YBiO2F2 [P-4m2, #115] by DFT (r2SCAN) → length of lattice vector a 3.887 Å, c 5.582 Å, D_calc 7.244 g/cm³, average distance from each atom to its closest neighbor 2.333 Å